Computed values

- Ti3O4 [P42/mnm, No. 136]: r²SCAN+U total magnetic moment per atom 0.00 μB per atom
- Ca4SrO5 [I4/m, No. 87]: SCAN total magnetic moment per atom 0.00 μB per atom
- Y4O5 [C2, No. 5]: r2SCAN total magnetic moment per atom 0.00 μB per atom
- NaBa2BiO [P4/mmm]: r²SCAN+rVV10 total magnetic moment per atom 0.00 μB per atom
- GeO2 [C2/m, No. 12]: r2SCAN total magnetic moment per atom 0.00 μB per atom
- MoLi4O5 [P-1, No. 2]: r2SCAN total magnetic moment per atom 0.00 μB per atom
- CoFe3As4 [P21/m, No. 11]: r2SCAN total magnetic moment per atom 0.00 μB per atom
- SrSmCrRuO6 [P21]: r2SCAN (remark: 4f moments left out) total magnetic moment per atom 0.00 μB per atom
- HfInZnN3 [R-3m, No. 166]: r2SCAN total magnetic moment per atom 0.00 μB per atom
- Pt2IrFe2 [I4/mmm, No. 139]: r2SCAN total magnetic moment per atom 0.00 μB per atom
- orthorhombic Co2P: PBEsol total magnetic moment per atom 0.00 μB per atom
- WAlO4 [C2/m, No. 12]: r2SCAN total magnetic moment per atom 0.00 μB per atom
- ScTmS3 [Pnma, No. 62]: r2SCAN (remark: 4f moments left out) total magnetic moment per atom 0.00 μB per atom
- YB3O6 [C2, No. 5]: r²SCAN+rVV10 total magnetic moment per atom 0.00 μB per atom
- AlMoYC [P-1, No. 2]: r2SCAN total magnetic moment per atom 0.00 μB per atom
- AlF [P1, No. 1]: r2SCAN total magnetic moment per atom 0.00 μB per atom
- W3TiSi2 [Fmm2, No. 42]: r2SCAN total magnetic moment per atom 0.00 μB per atom
- HfFeCo2 [P4/mmm]: r2SCAN total magnetic moment per atom 1.38 μB per atom
- CoPdZrO6 [P-31m]: r²SCAN+U total magnetic moment per atom 0.00 μB per atom
- Mn2LiO4 [P41, No. 76]: r²SCAN+U total magnetic moment per atom 0.00 μB per atom
- CuMgGe3N5 [P21]: r²SCAN+rVV10 total magnetic moment per atom 0.00 μB per atom
- Ga5Cu3Ba [R-3m, No. 166]: r2SCAN total magnetic moment per atom 0.00 μB per atom
- TaMo4C [P4/mmm]: r2SCAN total magnetic moment per atom 0.00 μB per atom
- MnMg3O4 [Pm-3m, No. 221]: r²SCAN+U total magnetic moment per atom 0.00 μB per atom